First-principles data

## ZnTe in F-43m, vacancy on Zn's site, charge -2
r²SCAN results
remark: a lower structure may have been missed; this charge state may not be the stable one
distance from the vacant site to Te (the 4 nearest Te): 2.48 Å